DFT-r2SCAN run on orthorhombic intermetallic RhPt5 (space group Cmmm, No. 65), +3% biaxial strain in the (010) plane, other dimensions held finished: mean distance to the closest neighbouring atom = 2.797 Å, distance from platinum to the closest atom in its first coordination shell = 2.797 Å, distance from platinum to the furthest atom in its first coordination sphere = 2.852 Å
DFT-r2SCAN run on TaIrZn (space group Imm2), on the lattice of TaIrAu finished: mean distance to the closest neighbouring atom = 2.783 Å, mean Zn-site bond distance (CN = 12) = 2.845 Å
DFT-r2SCAN run on tetragonal LuYO2H2 (space group P-4m2, No. 115), on the lattice of LaYO2H2 finished: mean distance to the closest neighbouring atom = 2.365 Å, mean Lu-site bond distance (CN = 8) = 2.357 Å
DFT-HSE06 run on monoclinic ordered Cd0.25Zn0.75S0.75Te0.25 (space group Cm, No. 8), +3% uniaxial strain along [100], other dimensions held finished: mean distance to the closest neighbouring atom = 2.453 Å, distance from tellurium to the closest atom in its first coordination shell = 2.591 Å, distance from tellurium to the furthest atom in its first coordination sphere = 2.737 Å
DFT-r2SCAN run on rhombohedral rubidium potassium lanthanum chloride (RbK2LaCl6) (space group R3, No. 146), +4.5% uniaxial strain along [0001], other dimensions held finished: mean distance to the closest neighbouring atom = 2.932 Å, distance from chlorine to the closest atom in its first coordination shell = 2.816 Å, distance from chlorine to the furthest atom in its first coordination sphere = 3.269 Å
DFT-r2SCAN run on Zr2RuSi2 (space group Immm), +1% uniaxial strain along [001], other dimensions held finished: mean distance to the closest neighbouring atom = 2.569 Å, distance from silicon to the closest atom in its first coordination shell = 2.394 Å, distance from silicon to the furthest atom in its first coordination sphere = 2.416 Å
DFT-r2SCAN run on cubic intermetallic LiScAuAl (space group F-43m, No. 216), on the lattice of LiScAuGa finished: mean distance to the closest neighbouring atom = 2.763 Å, mean Al-site bond distance (CN = 8) = 2.763 Å
DFT-r2SCAN run on tetragonal intermetallic Pd3FeZn2 (space group P4/mmm, No. 123), on the lattice of Pd3FeCu2 finished: mean distance to the closest neighbouring atom = 2.595 Å, mean Zn-site bond distance (CN = 14) = 2.767 Å
DFT-r2SCAN run on RuSi (space group Cmcm), on the lattice of PtSi finished: mean distance to the closest neighbouring atom = 2.349 Å, mean Ru-site bond distance (CN = 5) = 2.483 Å
DFT-r2SCAN run on AgSc2Au (space group Fm-3m), on the lattice of MgSc2Au finished: mean distance to the closest neighbouring atom = 2.986 Å, mean Ag-site bond distance (CN = 8) = 2.986 Å
DFT-r2SCAN run on tetragonal intermetallic PdCuGa2 (space group P4/mmm, No. 123), on the lattice of PdCuAl2 finished: mean distance to the closest neighbouring atom = 2.604 Å, mean Ga-site bond distance (CN = 8) = 2.604 Å
DFT-r2SCAN run on trigonal gallium aluminum arsenide (GaAl2As3) (space group P3m1, No. 156), on the lattice of InAl2As3 finished: mean distance to the closest neighbouring atom = 2.518 Å, mean Ga-site bond distance (CN = 4) = 2.523 Å
DFT-HSE06 run on monoclinic ordered BeZn1.5Cd0.5SeTe2 (space group C2, No. 5), +2% uniaxial strain along [100], other dimensions held finished: mean distance to the closest neighbouring atom = 2.518 Å, distance from beryllium to the closest atom in its first coordination shell = 2.371 Å, distance from beryllium to the furthest atom in its first coordination sphere = 2.486 Å
DFT-r2SCAN run on Mg4LiAg2 (space group R-3m), on the lattice of Mg4PdAg2 finished: mean distance to the closest neighbouring atom = 2.753 Å, mean Li-site bond distance (CN = 14) = 2.990 Å
DFT-r2SCAN run on monoclinic ordered Sc0.25Ga0.5Al0.25N (space group P2/m, No. 10), on the lattice of ScIn2AlN4 finished: mean distance to the closest neighbouring atom = 2.146 Å, mean Ga-site bond distance (CN = 6) = 2.245 Å
DFT-r2SCAN run on B19 PtV, +1.6% uniaxial strain along [010], other dimensions held finished: mean distance to the closest neighbouring atom = 2.673 Å, distance from platinum to the closest atom in its first coordination shell = 2.673 Å, distance from platinum to the furthest atom in its first coordination sphere = 2.794 Å
DFT-PBEsol run on ScWO4 (space group Cmmm), on the lattice of DyWO4 finished: mean distance to the closest neighbouring atom = 2.031 Å, mean Sc-site bond distance (CN = 6) = 2.203 Å
r²SCAN+rVV10 run on r-boron nitride (space group R3m, No. 160), +1.5% biaxial strain in the (0001) plane, other dimensions held finished: mean distance to the closest neighbouring atom = 1.466 Å, distance from boron to the closest atom in its first coordination shell = 1.466 Å, distance from boron to the furthest atom in its first coordination sphere = 1.466 Å
DFT-r2SCAN run on monoclinic ordered Sn0.5Ge0.25Si0.25 (space group C2, No. 5), +2.4% uniaxial strain along [100], other dimensions held finished: mean distance to the closest neighbouring atom = 2.527 Å, distance from silicon to the closest atom in its first coordination shell = 2.401 Å, distance from silicon to the furthest atom in its first coordination sphere = 2.648 Å
DFT-r2SCAN run on trigonal strontium calcium arsenide (SrCa2As2) (space group P-3m1, No. 164), on the lattice of SrCa2P2 finished: mean distance to the closest neighbouring atom = 2.931 Å, mean As-site bond distance (CN = 7) = 3.051 Å
DFT-r2SCAN run on rhombohedral thallium gallium aluminum arsenide (Tl2Ga2AlAs5) (space group R3m, No. 160), on the lattice of Tl2Ga2AlSb5 finished: mean distance to the closest neighbouring atom = 2.671 Å, mean As-site bond distance (CN = 4) = 2.758 Å
DFT-r2SCAN run on VAg3 (space group Pm-3m), on the lattice of VPd3 finished: mean distance to the closest neighbouring atom = 2.741 Å, mean Ag-site bond distance (CN = 12) = 2.741 Å
DFT-PBEsol run on hexagonal intermetallic Cu7Al (space group P-6m2, No. 187), on the lattice of Zn7Al finished: mean distance to the closest neighbouring atom = 2.603 Å, mean Cu-site bond distance (CN = 12) = 2.755 Å
DFT-r2SCAN run on CrB-type tantalum monoboride, +1.5% uniaxial strain along [001], other dimensions held finished: mean distance to the closest neighbouring atom = 2.161 Å, distance from tantalum to the closest atom in its first coordination shell = 2.406 Å, distance from tantalum to the furthest atom in its first coordination sphere = 2.555 Å